Calculated properties

1. Sc₂AlN₃ in I4/mmm, tetragonal: PET-MAD-S 1.6 (machine-learned potential) (remark: without LO-TO splitting) highest zone-center phonon frequency 731 cm⁻¹
2. HfTe3 in P21/m: r2SCAN+D3(BJ) density of states within about 0.4 eV of the Fermi level 0.280 states/eV per atom, highest zone-centre vibration of the computed cell 184.6 cm⁻¹
3. Ti2Mo2Se5Te3 in P3m1: r2SCAN+rVV10 density of states within about 0.4 eV of the Fermi level 0.308 states/eV per atom
4. Sn3Pt2S8Se2 in P3m1, -1% uniaxial strain along [11-20]: optPBE-vdW energy relative to the unstrained cell 0.867 meV/atom, uniaxial stress, positive in tension -1.179 GPa